Simulation summary

Sn3Ge4C (space group P3m1) (+1% uniaxial strain along [0001]) was studied in HSE03, where its volume equals 24.2 Å3/atom.

Within PBEsol, AgAuTlBiCl6 (space group R3) (remark: doubtful) is found to have a harmonic average of the effective mass of holes over crystal directions of 3.800 m0.